Simulation summary

Within ωB97M-V/C-PCM//B3LYP-D4, H₃PO₄-assisted hydrolysis of the Si–N bond in the silicon nitride cluster model Si(NH₂)₃-NHSi(OH)₃ in aqueous solution (3 further explicit waters, etchant at 1 mol/L, an alternative to the lowest path found, associative path) (remark: this method missed its lab check; ωB97M-V's Si-N barriers are far below those from measured etch rates) is found to have a Gibbs free energy barrier at 25 °C (largest rise from the reactants or any preceding minimum) of 55.9 kJ mol⁻¹. The C-Ga pair (Cᵢ–Ga_Si) in Si (net spin 0 μB at charge +1 and 1 μB at charge 0, in a metastable form at charge 0) was studied in HSE06 + one-dimensional multiphonon theory (remark: it has rearranged away from the named sites; one vibration describes it poorly; from an extrapolated curve; near or past the s-wave limit, so it only shows fast capture; such values missed their lab check badly, and real capture can be far faster), where its direct multiphonon electron capture cross-section at 300 K, charge state +1 equals 2.6e-13 cm², its direct multiphonon electron capture cross-section at 150 K, charge state +1 equals 3.2e-13 cm², its direct multiphonon electron capture cross-section at 450 K, charge state +1 equals 1.8e-13 cm², its electron capture coefficient Cn at 300 K by direct multiphonon capture, initial charge state +1 equals 5.3e-06 cm³/s and its apparent activation energy for thermally activated electron capture, from σn(T) near 300 K, capture at charge +1 equals -0.02 eV. Mg in an interstitial position in B-Ta₂O₅ was studied in DD-RSH-CAM (remark: a lower state may be missing; a further charge may be stable; this method missed its lab check), where its highest stable charge state equals 2 e and its lowest stable charge state equals 0.00 e. Within optB88-vdW//r2SCAN+rVV10, the reaction O-H* + Ru(tmm)(CO)3 → O-Ru(CO)3(tmm·H)* (Ru(tmm)(CO)3 = tricarbonyl(trimethylenemethane)ruthenium) at a full inhibitor layer of butylphosphonic acid (bound by BuPO3H2 + OH* → PC4H10O3* + H2O; 4.5 per nm²), less one molecule per cell, on hydroxylated (1̄11) surface of monoclinic ZrO₂, with 4.5 bridging OH groups per nm² (1.33 nm² cell) (remark: not checked against measurements; the reference layer relaxed to a lower form) is found to have an energy of the adsorbed products relative to the separated reactants of 1.73 eV. The reaction O-H* + Zr(NMe2)4 → O-Zr(NMe2)3* + HNMe2 (Zr(NMe2)4 = tetrakis(dimethylamido)zirconium) on methylated amorphous SiO2 (a model of SiOCH), with 2.8 Si-CH3 and 1.4 OH per nm² (1.45 nm² cell, gas at 10 Pa) was studied in transition-state theory on HSE06-D3(BJ)//r2SCAN+rVV10 (remark: r2SCAN+rVV10 missed its lab check on sticking probabilities; an upper limit; no saddle was found; one patch of a glass that a learned potential made; the slab may have a lower form), where its log10 of the reaction probability per impingement at T = 250 °C equals 0.0. HfCl4 adsorbed on a full inhibitor layer of butanethiol (bound by BuSH + OH* → C4H9S* + H2O; 5.6 per nm²) on Cu2O(100) with 5.6 bridging OH per nm² (a model of copper's native oxide) (1.43 nm² cell, gas at 10 Pa) was studied in transition-state theory on optB88-vdW//r2SCAN+rVV10 (remark: not checked against measurements; with estimated vibrations), where its base-10 logarithm of the equilibrium fractional coverage of the intact adsorbate at 250 °C, without reactions equals -9.2. the gas-phase dissociation SnCl3(OCH2CF3)⁻ → SnCl3⁻ + OCH2CF3 was studied in ωB97M-V//ωB97X-D3(BJ) (remark: not checked against measurements), where its dissociation energy at 0 K equals 1.57 eV. Within LDA, GaN:Y (16.7 cat%), layered hexagonal structure with the layers fixed flat (clamped to the wurtzite phase's (0001) plane at -2% biaxial strain, one quasi-random Ga40Y8N48 cell) (remark: not checked against measurements) is found to have a total energy relative to the wurtzite-structure film of 527.0 meV per formula unit.